Within GGA-PBEsol, ordered GaP0.4Sb0.6 (space group Imm2, orthorhombic) is found to have a volume of 25 A^3/atom.
Within SOGGA11, Lu_Zr (site 1 of 2) in Ba2Zr3O8 (space group C2/m, monoclinic) (1-in-6 replacement) is found to have a total magnetization of the cell of 0.998 μB and a largest local spin magnetic moment μ_spin of 0.117 μB.
Within r2SCAN+D4, Bi_Si (site 1 of 2) in two-layer pseudowollastonite (calcium metasilicate) (space group C2/c, monoclinic) (1-in-6 replacement) is found to have a total magnetization of the cell of 1 μB and a largest local spin magnetic moment μ_spin of 0.383 μB.
Within GGA-PBEsol, Sc4Cu2ZnAl (space group R-3m) is found to have a density of states within about 0.4 eV of the Fermi energy of 0.890 states/eV per atom.